According to HSE06 ΔSCF on r²SCAN+rVV10 geometries, a surface Zn atom (bonded to 3 O, and to N of the adsorbate; 1.1 Å below the adsorbate-free surface's top heavy atom) beside the adsorbed product of the step O-H* + In(NMe2)3 → O-In(NMe2)2* + HNMe2 on hydroxylated wurtzite ZnO(0001) (5.6 bridging OH/nm²) (at a coverage of 0.92/nm²) (remark: its lab check passed, but had no case like this; the slab has an unscreened polarization field; the slab's own field lowers the top's lines by roughly 0.2 eV against the substrate's; its calibration, in a metal, may not carry over; the product may have lower forms; less sure, as electrons probably drifted into a level that the hole pulls down) has a BE(Zn 2p3/2) relative to E_vac of the surface prior to adsorption (single-line experimental calibration) of 1024.34 eV.